Formula; Symmetry; System; Method; Remark; Result
orthorhombic perovskite LaScO3 (001); -; slab thickness = 8.5 Å; GGA-PBE; doubtful: it includes the strain energy of another functional's geometry; surface energy 1.14 J/m2
YSc2Al2N5; C2/m; -; SevenNet-0 (machine-learned potential); -; formation energy -1.49 eV/atom
orthorhombic ordered Na0.5Li0.5Ba2.5Ca0.5N; Amm2; -; PBE+D3(BJ); doubtful: it includes the strain energy of another functional's geometry; formation energy -0.32 eV/atom
trigonal ordered Al0.75Ga0.25Sb; P3m1; -; MACE-MPA-0 (machine-learned potential); -; formation energy -0.17 eV/atom